Simulation summary

polar orthorhombic (Pca21) HfO2 with Mg on 6.25% of the cation sites and W on 6.25% of the cation sites, stress-free, one quasi-random Hf28Mg2W2O64 cell, uniform polarization reversal with the polar and spacer layers swapping roles
functional: PBEsol
remark: not checked against measurements
polarization switching barrier: 65.3 meV per formula unit
reaction energy of polarization switching, E_final − E_initial, without dopant rearrangement: 3.6 meV per formula unit
half of the polarisation reversal 2P_s along the c-axis: 53.7 μC/cm2

aqueous-phase reaction between HF and Ge(OH)3(NHGeF3) forming GeF4 and Ge(OH)3(NH2), undissociated molecules at 1 mol/L in pure water, no explicit solvent
functional: ωB97M-V/SMD//B3LYP-D4
remark: checked against only a few measurements; the continuum hydrates HF too weakly
ΔG of reaction (25 °C): -1.8 kJ/mol
change in electronic energy on reaction: 5.2 kJ/mol

reaction Pt(CH3)3(Cp)* → Pt(cyclo[CCHCHCHCH])(CH3)3* + H* on Si-terminated PtSi(011) (axes b < a < c) precovered with 17.7 Pt per nm², 1.58 nm² cell
functional: rev-vdW-DF2
remark: the surface itself rearranges
stretched C-H bond length in the TS geometry (bond breaking): 1.53 Å
magnitude of the TS imaginary frequency with the slab atoms held fixed: 801 1/cm
net adsorbate charge at the transition state from Bader analysis: 0.21 e
zero-point energy correction to the forward activation energy: -0.17 eV

platinum (Fm-3m), interstitial P (P_i) diffusion
functional: RPBE on rescaled r2SCAN geometries
remark: not checked against measurements; run without spin, though r2SCAN would give the crystal moments; the small cell strains the saddle, raising its energy
3D migration energy barrier Em without zero-point correction: 1.03 eV
3D diffusion barrier with r2SCAN zero-point correction: 1.01 eV